Q: What does SevenNet-0 (machine-learned potential) give for La2Y2N3F3 in Pm (-1.6% uniaxial strain along [001])?
A: The average volume per atom is 17 Å³ per atom.